First-principles data

r²SCAN gives the Zr-Rh-Pt compound Zr2RhPt9 [P4/mmm] a field gradient Vzz (Zr) of -0.78 ×10²¹ V/m², a field gradient's asymmetry (Zr) of 0.80, a quadrupole coupling size (Zr) of 3.32 MHz, a highest NQR line (Zr) of 0.907 MHz, a field gradient Vzz (Rh) of -2.01 ×10²¹ V/m² and a field gradient's asymmetry (Rh) of 0.41.